{"formula": "tetragonal Cu2La2Sb2N", "sg": "I4/mmm, #139", "xc": "mBEEF", "density of states within about 0.2 eV of the Fermi energy [states/eV per atom]": 0.629}
{"formula": "ZrV3B4", "sg": "Pmm2", "case": "on the lattice of ZrTa3B4", "xc": "DFT-r2SCAN", "density of states within about 0.2 eV of the Fermi energy [states/eV per atom]": 0.416}
{"formula": "Ta4Nb3", "sg": "P6/mmm", "case": "-3.6% biaxial strain in the (0001) plane", "xc": "AM05", "density of states within about 0.2 eV of the Fermi energy [states/eV per atom]": 0.802, "ΔE vs. the undeformed cell [meV per atom]": 58.57, "direction-averaged in-plane stress σip (positive for tension) [GPa]": -16.01}
{"formula": "tetragonal YRu2Ga2B", "sg": "P4/mmm, #123", "xc": "DFT-HSE06", "density of states within about 0.2 eV of the Fermi energy [states/eV per atom]": 0.232}
{"formula": "Ag2CuSiTe4", "sg": "I-42m", "case": "+2% uniaxial strain along [001]", "xc": "r2SCAN-L", "density of states within about 0.2 eV of the Fermi energy [states/eV per atom]": 0.502}
{"formula": "NbRh", "sg": "P4/mmm", "xc": "SCAN+rVV10", "density of states within about 0.2 eV of the Fermi energy [states/eV per atom]": 0.761, "average Fermi velocity [10⁵ m/s]": 6.441}
{"formula": "tetragonal Nb2Si", "sg": "I4/mcm, #140", "xc": "BLYP", "density of states within about 0.2 eV of the Fermi energy [states/eV per atom]": 0.789}
{"formula": "trigonal Pt3TeSSe4", "sg": "P3m1, #156", "case": "(0001)-plane biaxial strain: -1%", "xc": "MS0", "density of states within about 0.2 eV of the Fermi energy [states/eV per atom]": 0.160}
{"formula": "tetragonal FeGa2Te4", "sg": "P-42m, #111", "case": "-3.6% strain applied along the [001] axis", "xc": "WC", "remark": "not the ground state", "density of states within about 0.2 eV of the Fermi energy [states/eV per atom]": 0.349, "electron spin polarization in an energy window around EF [%]": -78.00, "largest atomic spin magnetic moment [μB]": 3.044}
{"formula": "Y3PdAl3Ge2", "sg": "P-62m", "xc": "r2SCAN+SOC", "density of states within about 0.2 eV of the Fermi energy [states/eV per atom]": 0.418}
{"formula": "cubic As3BN4", "sg": "P-43m, #215", "case": "in the In3BN4 lattice", "xc": "LAK", "density of states within about 0.2 eV of the Fermi energy [states/eV per atom]": 0.564}
{"formula": "W3Ge", "sg": "P4/mmm", "xc": "DFT-HSE06", "density of states within about 0.2 eV of the Fermi energy [states/eV per atom]": 0.576, "average Fermi velocity [10⁵ m/s]": 5.371}
{"formula": "tetragonal AgBaOH", "sg": "P4/nmm, #129", "xc": "revTPSS", "density of states within about 0.2 eV of the Fermi energy [states/eV per atom]": 0.098}
{"formula": "monoclinic InGaB2P3Sb", "sg": "Cm, #8", "xc": "DFT-PBEsol", "density of states within about 0.2 eV of the Fermi energy [states/eV per atom]": 0.193}
{"formula": "hexagonal Cu6AuAl", "sg": "P-6m2, #187", "xc": "rMS-RPBEl", "remark": "doubtful", "density of states within about 0.2 eV of the Fermi energy [states/eV per atom]": 0.253}
{"formula": "tetragonal Ta2Ge", "sg": "I4/mmm, #139", "case": "in the Ta2Sn lattice", "xc": "DFT-PBEsol", "density of states within about 0.2 eV of the Fermi energy [states/eV per atom]": 0.487, "average Fermi velocity [10⁵ m/s]": 5.078}
{"formula": "orthorhombic TaV2C2", "sg": "Immm, #71", "xc": "DFT-PBEsol", "density of states within about 0.2 eV of the Fermi energy [states/eV per atom]": 0.479, "VRH shear modulus G [GPa]": 137.2, "VRH Young's modulus [GPa]": 346.6, "VRH Poisson's ratio": 0.264, "longitudinal wave velocity of the polycrystalline aggregate [km/s]": 6.841, "transverse sound velocity vt of the polycrystalline aggregate [km/s]": 3.876}
{"formula": "tetragonal ZrMoN", "sg": "P4/nmm, #129", "case": "+1% strain along [110], no Poisson relaxation", "xc": "DFT (LDA)", "density of states within about 0.2 eV of the Fermi energy [states/eV per atom]": 0.433}
{"formula": "cubic Lu2PtPd", "sg": "Fm-3m, #225", "xc": "DFT-r2SCAN", "density of states within about 0.2 eV of the Fermi energy [states/eV per atom]": 0.476, "VRH shear modulus G [GPa]": 42.86, "VRH Young's modulus [GPa]": 115.1, "c11 [GPa]": 175.0, "c12 [GPa]": 95.36, "c44 [GPa]": 45.03}
{"formula": "orthorhombic LaYRu2Co2B4", "sg": "C222, #21", "case": "+0.75% strain applied along the [100] axis", "xc": "DFT-PBEsol", "density of states within about 0.2 eV of the Fermi energy [states/eV per atom]": 0.287, "ΔE vs. the undeformed cell [meV per atom]": 0.661, "uniaxial stress σ (positive in tension) [GPa]": 2.284}
{"formula": "orthorhombic Au5Tl", "sg": "Cmmm, #65", "xc": "DFT (LDA)", "density of states within about 0.2 eV of the Fermi energy [states/eV per atom]": 0.300}
{"formula": "tetragonal LaFe2Ge2", "sg": "I4/mmm, #139", "xc": "optB86b-vdW", "density of states within about 0.2 eV of the Fermi energy [states/eV per atom]": 0.782}
{"formula": "TiV2SiC4", "sg": "P3m1", "case": "on the lattice of TiMo2SiC4", "xc": "vdW-DF-C09", "density of states within about 0.2 eV of the Fermi energy [states/eV per atom]": 0.498}
{"formula": "tetragonal MgYZn2Al", "sg": "I-4m2, #119", "xc": "r2SCAN+SOC", "density of states within about 0.2 eV of the Fermi energy [states/eV per atom]": 0.395}